Ta2Fe4AlSi (P4/mmm), double counting: fixed, bands: r2scan, kelvin: 600 by r²SCAN+DMFT at 600 K with a fixed double counting, paramagnetic -> E_g (DMFT, paramagnetic) 0.0 eV, largest persistent on-site moment along one axis in the paramagnetic DMFT solution 0.35 μB, maximum root-mean-square z component of the instantaneous local moment in DMFT 1.61 μB
Ir3V2O10 (P42/mnm), double counting: following, bands: pbesol, kelvin: 600 by PBEsol+DMFT at 600 K, paramagnetic -> E_g (DMFT, paramagnetic) 0.0 eV, m*/m_band (DMFT) 2.16, electronic specific heat coefficient γ per formula unit from dynamical mean-field theory 61.2 mJ/(mol K²), largest persistent on-site moment along one axis in the paramagnetic DMFT solution 1.41 μB, maximum root-mean-square z component of the instantaneous local moment in DMFT 1.99 μB
Co3Ni (P63/mmc), double counting: fixed, bands: r2scan, kelvin: 1500 by r²SCAN+DMFT at 1500 K with a fixed double counting, paramagnetic -> E_g (DMFT, paramagnetic) 0.0 eV, largest persistent on-site moment along one axis in the paramagnetic DMFT solution 0.95 μB, maximum root-mean-square z component of the instantaneous local moment in DMFT 1.59 μB
CrTiO4 (Cmmm), u: 8.0, double counting: following, bands: r2scan, kelvin: 600 by r²SCAN+DMFT at 600 K with U = 8 eV, paramagnetic -> E_g (DMFT, paramagnetic) 0.0 eV, largest persistent on-site moment along one axis in the paramagnetic DMFT solution 1.98 μB, maximum root-mean-square z component of the instantaneous local moment in DMFT 2.32 μB
Nb3TcO10 (I4/mmm), u: 4.7, j: 0.1, double counting: following, bands: pbesol, kelvin: 600 by PBEsol+DMFT at 600 K with U = 4.7 eV and J = 0.1 eV, paramagnetic -> E_g (DMFT, paramagnetic) 0.0 eV, m*/m_band (DMFT) 1.29, electronic specific heat coefficient γ per formula unit from dynamical mean-field theory 24.9 mJ/(mol K²), largest persistent on-site moment along one axis in the paramagnetic DMFT solution 0.33 μB, maximum root-mean-square z component of the instantaneous local moment in DMFT 1.60 μB
MnFe3B3 (Pnma), double counting: fixed, bands: pbesol, kelvin: 600 by PBEsol+DMFT at 600 K with a fixed double counting, paramagnetic -> E_g (DMFT, paramagnetic) 0.0 eV, long-time local moment from DMFT 2.02 μB, equal-time local moment from DMFT 2.66 μB
RbFeRh2O6 (R-3), double counting: fixed, kelvin: 600 by PBEsol+DMFT at 600 K with a fixed double counting, paramagnetic -> E_g (DMFT, paramagnetic) 0.0 eV, largest persistent on-site moment along one axis in the paramagnetic DMFT solution 2.90 μB, maximum root-mean-square z component of the instantaneous local moment in DMFT 3.20 μB
YFeSi2 (Cmcm), double counting: fixed, bands: r2scan, kelvin: 600 by r²SCAN+DMFT at 600 K with a fixed double counting, paramagnetic -> E_g (DMFT, paramagnetic) 0.0 eV, largest persistent on-site moment along one axis in the paramagnetic DMFT solution 0.91 μB, maximum root-mean-square z component of the instantaneous local moment in DMFT 1.91 μB
Mn5Ge (Cmmm) by PBEsol+DMFT at 600 K with a fixed double counting, paramagnetic -> E_g (DMFT, paramagnetic) 0.0 eV, maximum root-mean-square z component of the instantaneous local moment in DMFT 3.40 μB, largest persistent on-site moment along one axis in the paramagnetic DMFT solution 3.14 μB
Zr2Cr4Si5 (Ibam), double counting: fixed, kelvin: 600 by PBEsol+DMFT at 600 K with a fixed double counting, paramagnetic -> E_g (DMFT, paramagnetic) 0.0 eV, m*/m_band (DMFT) 1.40, electronic specific heat coefficient γ per formula unit from dynamical mean-field theory 28.2 mJ/(mol K²), largest persistent on-site moment along one axis in the paramagnetic DMFT solution 0.50 μB, maximum root-mean-square z component of the instantaneous local moment in DMFT 2.09 μB
HfFe4Si2 (Pnnm), double counting: fixed, bands: r2scan, kelvin: 600 by r²SCAN+DMFT at 600 K with a fixed double counting, paramagnetic -> E_g (DMFT, paramagnetic) 0.0 eV, largest persistent on-site moment along one axis in the paramagnetic DMFT solution 0.82 μB, maximum root-mean-square z component of the instantaneous local moment in DMFT 1.91 μB
VPd6Te2 (I4mm), double counting: fixed, bands: pbesol, kelvin: 600 by PBEsol+DMFT at 600 K with a fixed double counting, paramagnetic -> E_g (DMFT, paramagnetic) 0.0 eV, m*/m_band (DMFT) 2.40, electronic specific heat coefficient γ per formula unit from dynamical mean-field theory 49.6 mJ/(mol K²), largest persistent on-site moment along one axis in the paramagnetic DMFT solution 1.80 μB, maximum root-mean-square z component of the instantaneous local moment in DMFT 2.46 μB
V2Mn2Fe2GeSi4 (Ibam), double counting: fixed, kelvin: 600 by PBEsol+DMFT at 600 K with a fixed double counting, paramagnetic -> E_g (DMFT, paramagnetic) 0.0 eV, m*/m_band (DMFT) 1.80, electronic specific heat coefficient γ per formula unit from dynamical mean-field theory 65.1 mJ/(mol K²), largest persistent on-site moment along one axis in the paramagnetic DMFT solution 0.73 μB, maximum root-mean-square z component of the instantaneous local moment in DMFT 2.05 μB
Fe3CoNi4B4 (Aem2), double counting: fixed, bands: r2scan, kelvin: 600 by r²SCAN+DMFT at 600 K with a fixed double counting, paramagnetic -> E_g (DMFT, paramagnetic) 0.0 eV, largest persistent on-site moment along one axis in the paramagnetic DMFT solution 1.19 μB, maximum root-mean-square z component of the instantaneous local moment in DMFT 2.04 μB
MnSi2P4 (Cm), double counting: fixed, bands: pbesol, kelvin: 600 by PBEsol+DMFT at 600 K with a fixed double counting, paramagnetic -> E_g (DMFT, paramagnetic) 0.0 eV, m*/m_band (DMFT) 1.72, electronic specific heat coefficient γ per formula unit from dynamical mean-field theory 24.1 mJ/(mol K²), largest persistent on-site moment along one axis in the paramagnetic DMFT solution 0.76 μB, maximum root-mean-square z component of the instantaneous local moment in DMFT 1.91 μB
TiPdSb (F-43m), u: 6.5, double counting: fixed, bands: pbesol, kelvin: 600 by PBEsol+DMFT at 600 K with U = 6.5 eV and a fixed double counting, paramagnetic -> E_g (DMFT, paramagnetic) 0.0 eV, m*/m_band (DMFT) 1.77, electronic specific heat coefficient γ per formula unit from dynamical mean-field theory 21.2 mJ/(mol K²), largest persistent on-site moment along one axis in the paramagnetic DMFT solution 0.78 μB, maximum root-mean-square z component of the instantaneous local moment in DMFT 1.77 μB
Ba2LaTi3H3O6 (P63/mmc), double counting: following, kelvin: 600 by r²SCAN+DMFT at 600 K, paramagnetic -> E_g (DMFT, paramagnetic) 0.0 eV, m*/m_band (DMFT) 1.40, largest persistent on-site moment along one axis in the paramagnetic DMFT solution 0.38 μB
SrMoO3 (C2/c), double counting: following, bands: r2scan, kelvin: 600 by r²SCAN+DMFT at 600 K, paramagnetic -> E_g (DMFT, paramagnetic) 0.0 eV, largest persistent on-site moment along one axis in the paramagnetic DMFT solution 0.53 μB, maximum root-mean-square z component of the instantaneous local moment in DMFT 1.70 μB
VPd5 (P4/nmm), double counting: fixed, bands: pbesol, kelvin: 600 by PBEsol+DMFT at 600 K with a fixed double counting, paramagnetic -> E_g (DMFT, paramagnetic) 0.0 eV, m*/m_band (DMFT) 1.45, electronic specific heat coefficient γ per formula unit from dynamical mean-field theory 17.3 mJ/(mol K²), largest persistent on-site moment along one axis in the paramagnetic DMFT solution 0.79 μB, maximum root-mean-square z component of the instantaneous local moment in DMFT 2.07 μB
Fe3Pd4Au (P4/mmm), double counting: fixed, bands: r2scan, kelvin: 600 by r²SCAN+DMFT at 600 K with a fixed double counting, paramagnetic -> E_g (DMFT, paramagnetic) 0.0 eV, largest persistent on-site moment along one axis in the paramagnetic DMFT solution 2.87 μB, maximum root-mean-square z component of the instantaneous local moment in DMFT 3.01 μB
VNi8As2 (Immm), double counting: fixed, bands: pbesol, kelvin: 600 by PBEsol+DMFT at 600 K with a fixed double counting, paramagnetic -> E_g (DMFT, paramagnetic) 0.0 eV, m*/m_band (DMFT) 1.38, electronic specific heat coefficient γ per formula unit from dynamical mean-field theory 25.5 mJ/(mol K²), largest persistent on-site moment along one axis in the paramagnetic DMFT solution 0.22 μB, maximum root-mean-square z component of the instantaneous local moment in DMFT 1.88 μB
Ni2Pd3Cu2Au (P4mm) by r²SCAN+DMFT at 600 K with a fixed double counting, paramagnetic -> E_g (DMFT, paramagnetic) 0.0 eV
Sc3NbFe6Al2 (P3m1), double counting: fixed, bands: pbesol, kelvin: 600 by PBEsol+DMFT at 600 K with a fixed double counting, paramagnetic -> E_g (DMFT, paramagnetic) 0.0 eV, m*/m_band (DMFT) 2.70, electronic specific heat coefficient γ per formula unit from dynamical mean-field theory 220.5 mJ/(mol K²), largest persistent on-site moment along one axis in the paramagnetic DMFT solution 1.10 μB, maximum root-mean-square z component of the instantaneous local moment in DMFT 2.07 μB
Ti2Mn2GaC3 (P63/mmc), double counting: fixed, bands: pbesol, kelvin: 600 by PBEsol+DMFT at 600 K with a fixed double counting, paramagnetic -> E_g (DMFT, paramagnetic) 0.0 eV, m*/m_band (DMFT) 3.11, electronic specific heat coefficient γ per formula unit from dynamical mean-field theory 65.5 mJ/(mol K²), largest persistent on-site moment along one axis in the paramagnetic DMFT solution 1.44 μB, maximum root-mean-square z component of the instantaneous local moment in DMFT 2.33 μB